{"formula": "a-SiO₂ terminated by OH at an areal density of 4.1 nm⁻²", "case": "band of the antisymmetric C-H stretch of CH3 bonded to N (the lower in wavenumber of 2 such; 2 modes per cell) at the reacting site before the step O-H* + (O)2Hf(C5H5)(NMe2)* → (O)3Hf(C5H5)* + HNMe2 (earlier: HfCp(NMe2)3 binds at O-H and loses NMe2 as HNMe2, then the grafted group loses NMe2 as HNMe2 to another O-H), lateral cell size 1.5 nm²", "xc": "DFT (PBEsol)", "remark": "not checked against measurements; one small patch, and a learned potential made the glass; rough, from few k-points", "infrared intensity (per cell, summed over both in-plane directions) [km/mol]": 4.8}
{"formula": "2H-AlN", "case": "complex of hydrogen at an interstitial site and a zinc substitutional on aluminum, charge -1, spin 1/2, about Cs symmetry, nucleus: Al with 4 N at 1.84 to 1.91 Å, 3.9 Å from the atom with the most spin, mean of 2 alike", "xc": "r2SCAN on HSE06 geometries", "remark": "this charge is never the stable one", "quadrupole coupling eQVzz/h of ²⁷Al [MHz]": -3.81, "net spin on the atom (in its Voronoi cell) [electrons]": 0.015}
{"formula": "aqueous oxidation of the Ge-H bond of GeH(SiH₃)₂-H (a SiGe cluster model) by H₂O₂ with NH₃", "case": "microsolvated by 3 additional waters, 1 M etchant with its components preassociated, oxidation in a single step", "xc": "B3LYP-D4/C-PCM", "remark": "this method missed its lab check; B3LYP-D4 and ωB97M-V disagree, so the saddle may be misplaced; ωB97M-V's barriers for Ge and SiGe are far above those from measured etch rates", "Gibbs energy rise at 25 °C (between the two points that set ωB97M-V's barrier) [kJ/mol]": 120.8}
{"formula": "monoclinic HfO₂", "sg": "P2₁/c", "case": "complex of a tin substitutional on hafnium and a sulfur substitutional on oxygen, q = 0, 3-fold coordinated O site, host O–Hf bond lengths 2.04–2.14 Å", "xc": "DFT (r2SCAN)", "Bader charge of O (mean over 2 atoms 3.8 Å from the defect's centre) [e]": -1.29, "Bader charge of O (one atom 4.8 Å from the defect's centre) [e]": -1.29, "Bader charge of O (one atom 4.9 Å from the defect's centre) [e]": -1.35, "Bader charge of O (one atom 5.0 Å from the defect's centre) [e]": -1.30, "Bader charge of O (one atom 5.3 Å from the defect's centre) [e]": -1.34}
{"formula": "AlF₃ in its bulk form", "sg": "R-3c", "case": "etch reaction AlF3(s) + 2 CH3COOH(g) → AlF(CH3COO)2(g) + 2 HF(g)", "xc": "RPBE//r2SCAN+rVV10", "remark": "only r2SCAN+rVV10 has a lab check's verdict", "overall reaction energy per atom removed [eV]": 1.73}
{"formula": "gaseous SiH(NiPr2)", "case": "name: (diisopropylamido)hydridosilicon", "xc": "G0W0@ωB97X-D3(BJ)//ωB97X-D3(BJ)", "binding energy of occupied level 13 (counted from the highest, with levels of like energy grouped) [eV]": 16.1, "binding energy of occupied level 14 (counted from the highest, with levels of like energy grouped) [eV]": 16.9, "binding energy of occupied level 15 (counted from the highest, with levels of like energy grouped) [eV]": 18.9}
{"formula": "a shorted capacitor of polar (Pca21) Hf0.5Zr0.5O2 (001) between Ti-ended TiB2(0001) electrodes", "case": "8 cation planes thick, ordered alloy, AlB2-type TiB2 strained to fit the film, abrupt single-domain model, polarization counted from cubic fluorite", "xc": "r2SCAN+rVV10", "remark": "the same calculation in HSE06 missed its lab check; a band edge is near the Fermi level in r2SCAN+rVV10, so carriers may spill into the film; electrons in the film probably pin an interface's barrier", "electron barrier (interface that the polarization points toward) [eV]": 0.14}
{"formula": "Sc-doped polar orthorhombic HfO₂ (Pca2₁) with Sc on 12.5% of cation sites and charge-compensating vacancies on 3.12% of O sites", "case": "+2% biaxially strained (001) film, disorder represented by a single Hf₂₈Sc₄O₆₂ SQS, concerted polarization flip, polar and spacer layers exchanging roles", "xc": "HSE06 on r2SCAN+rVV10 geometries", "remark": "not checked against measurements; the path passes a structure below both polar states", "switching barrier [meV per formula unit]": 28.9}